Simulation summary

| Crystal | Case | Theory | Remark | Core-level C 1s binding-energy shift (relative to C bonded to O and 2 C in gaseous Hthd, 1.32, 1.37 and 1.51 Å from its heavy neighbours) [eV] | Initial-state part of the C 1s shift (relative to C bonded to O and 2 C in gaseous Hthd, 1.32, 1.37 and 1.51 Å from its heavy neighbours) [eV] | Final-state (screening) part of the C 1s shift (relative to C bonded to O and 2 C in gaseous Hthd, 1.32, 1.37 and 1.51 Å from its heavy neighbours) [eV] |
|---|---|---|---|---|---|---|
| α-cristobalite SiO2(101) slab with single (Q3) silanols at a coverage of 4.9 nm⁻² | C atom (in a molecule with no bond to the surface; bonded to O and 2 C; one of 2 alike) of intact adsorbed 2,2,6,6-tetramethyl-3,5-heptanedione (enol), areal coverage of 0.61 per square nanometer | r2SCAN ΔSCF on r2SCAN+rVV10 geometries | not checked against measurements | 0.50 | 1.11 | -0.61 |